According to DFT-LDA, a gallium dopant on a silicon site in tetragonal Pu1 Rh2 Si2 (#139) (1 in 10) (remark: not the ground state) has a density of states within about 0.4 eV of the Fermi level of 1.651 states/eV per atom, a spin polarisation near the Fermi level of 72.53 %, a net spin moment of the cell of 26.55 μB and a largest spin moment on one atom of 4.837 μB.

According to DFT (PBEsol), a neutral vacancy on the niobium sublattice in cubic Mn4 Nb1 Zr1 (#216) (24-atom cell) has a density of states within about 0.4 eV of the Fermi level of 1.365 states/eV per atom, a spin polarisation near the Fermi level of 14.47 %, a net spin moment of the cell of 8.137 μB and a largest spin moment on one atom of 0.757 μB.

At the DFT (PBEsol) level, orthorhombic Sc2 Zn1 (#62) shows a density of states within about 0.4 eV of the Fermi level of 0.866 states/eV per atom.

At the DFT (r2SCAN) level, monoclinic Ag1 Cu1 Ga2 V4 (#6) shows a formation energy of -0.1 eV per atom.

At the hybrid DFT (HSE06) level, a (11-20)-oriented film of Ag3 Pt1 (about 8 Å thick ({110} on the underlying cubic axes), with Au for the outermost Ag) (remark: doubtful) shows a density of states within about 0.2 eV of the Fermi level of 0.267 states/eV per atom.

According to rev-vdW-DF2, Br substituting for Te (site 1 of 3) in a sheet of Pt4S2Se3Te3 (1 in 6) (remark: doubtful) has a work function of 4.2 eV.

According to hybrid DFT (HSE06), a neutral yttrium self-interstitial in tetragonal Al4 Ga2 Pd1 Y1 (#123) (32-atom cell) has a density of states within about 0.4 eV of the Fermi level of 0.242 states/eV per atom.

At the HSEsol level, Nb3Ir (Pm-3n) shows a density of states within about 0.4 eV of the Fermi level of 0.466 states/eV per atom.

At the PET-OMAD-S (machine-learned potential) level, a monoclinic Al1 In1 Te3(100) slab (#14) (12.4 Å film) shows a surface energy of 0.1 J/m².

At the hybrid DFT (HSE06) level, a tetragonal Al1 Fe4 Hf5(101) slab (#123) (12.2 Å film) shows a net magnetic moment of 0.4 μB per atom.

According to DFT (PBEsol), neutral hydrogen in an interstitial position in monoclinic Al3 Ga1 N8 Sc4 (#8) (32-atom cell, from the pure elements) has a formation energy of 1.6 eV.

According to MACE-MPA-0 (machine-learned potential), a cobalt dopant on an aluminum site in beta1-Cu3Al (#225) (1 in 8) has a substitution energy of 1.7 eV.

At the PET-OMat-S (machine-learned potential) level, orthorhombic Ca2 Se3 Si1 Te1 (#38) shows a shear modulus (Hill average) of 20.37 GPa, a Young's modulus (Hill average) of 51.27 GPa, a highest zone-centre vibration of the computed cell of 319.5 cm⁻¹, a Poisson's ratio (Hill average) of 0.259, a longitudinal speed of sound in a polycrystal of 4.011 km/s and a transverse speed of sound in a polycrystal of 2.289 km/s.

According to DFT (r2SCAN), orthorhombic Ag2 Co1 Sc6 (#38) has a lattice constant a of 3.391 Å, a lattice constant b of 14.21 Å and a lattice constant c of 7.801 Å.

According to DFT (PBEsol), monoclinic Au2 Cu4 La3 (#12) has a density of states within about 0.4 eV of the Fermi level of 0.679 states/eV per atom.

At the WC level, a monoclinic Au1 Fe1 Sb4(110) slab (#10) (12.5 Å film) (remark: doubtful: it includes the strain energy of another functional's geometry) shows a surface energy of 0.7 J/m².

According to DFT (r2SCAN), I substituting for S (site 2 of 3) in a sheet of MoVS3Se (8.33% I) has a density of states within about 0.4 eV of the Fermi level of 0.444 states/eV per atom.

At the WC level, a (0001) film of Co (about 10 Å thick) shows a net magnetic moment of 1.6 μB per atom.

At the DFT (PBEsol) level, a mercury dopant on a gallium site in L12 Fe3Ga (#221) (12.5% Hg) shows a density of states within about 0.4 eV of the Fermi level of 0.707 states/eV per atom, a spin polarisation near the Fermi level of -17.76 %, a net spin moment of the cell of 55.5 μB and a largest spin moment on one atom of 2.391 μB.

At the TASK level, a neutral silver self-interstitial in trigonal Ag1 F6 Fr1 Ge1 (#149) (27-atom cell) shows a net spin moment of the cell of 0.998 μB and a largest spin moment on one atom of 0.299 μB.

At the DFT (r2SCAN) level, a neutral vacancy on the tungsten sublattice in orthorhombic B1 Cr1 W1 (#62) (24-atom cell) shows a mean outward shift of the defect site's first shell of neighbours of -0.026 Å and a largest shift of a host atom of 0.045 Å.

According to DFT (r2SCAN), a neutral Ni-on-Ag antisite in Ni3AgAl4 (P4/mmm) (32-atom cell) has a density of states within about 0.4 eV of the Fermi level of 0.379 states/eV per atom.

At the DFT (PBEsol) level, a monoclinic Ag1 Pd3 Zn1(001) slab (#12) (14.1 Å film) shows a density of states within about 0.2 eV of the Fermi level of 0.464 states/eV per atom.

According to DFT (PBEsol), an orthorhombic Cu1 Ga1 Zr1(100) slab (#62) (9.7 Å film) has a density of states within about 0.2 eV of the Fermi level of 0.934 states/eV per atom.

At the PET-OMat-S (machine-learned potential) level, a neutral vacancy on the indium sublattice in tetragonal Bi2 In1 Sr1 (#123) (32-atom cell, from the pure elements) shows a formation energy of 0.3 eV.

At the DFT (PBEsol) level, a copper dopant on a platinum site (site 1 of 4) in tetragonal Pt9 Sn1 Zn2 (#123) (1 in 18) shows a density of states within about 0.4 eV of the Fermi level of 0.639 states/eV per atom.

According to DFT (PBEsol), a neutral vacancy on the platinum sublattice in cubic Pd1 Pt1 Zr6 (#200) (32-atom cell) has a density of states within about 0.4 eV of the Fermi level of 1.168 states/eV per atom.

At the N12 level, a monoclinic Al2 In1 P3(010) slab (#9) (17.8 Å film) shows a computed smallest direct gap of 1.807 eV.

At the HSE06+D3(BJ) level, Te substituting for Br in PtBr2I2 (C2/m) (1 in 10) shows a computed widest gap near the Fermi level of 0.373 eV, a computed gap between filled and empty levels of 0.373 eV, a net spin moment of the cell of 1 μB and a largest spin moment on one atom of 0.484 μB.

According to DFT (PBEsol), orthorhombic Cu5 Ge1 (#65) has a volume of 12 Å³ per atom.

At the DFT (PBEsol) level, a neutral Hg-on-Te antisite (site 6 of 6) in CdHg5Te6 (P1) (24-atom cell, from the pure elements) shows a formation energy of 1.3 eV.

According to DFT (PBEsol), an iron dopant on a cobalt site (site 2 of 2) in tetragonal Al2 Co2 Ir1 Pt1 Ti2 (#115) (25% Fe) has a density of states within about 0.4 eV of the Fermi level of 0.593 states/eV per atom, a spin polarisation near the Fermi level of 26.05 %, a net spin moment of the cell of 3.597 μB and a largest spin moment on one atom of 1.110 μB.